DFT results

| Formula | Space group | Functional | G [GPa] | Young's modulus E [GPa] |
|---|---|---|---|---|
| Sc3ZrTiN5 | I4mm | GGA-PBEsol | 181 | 434 |
| Sc4Sn3O12 | P-1, No. 2 | r2SCAN meta-GGA | 84 | 219 |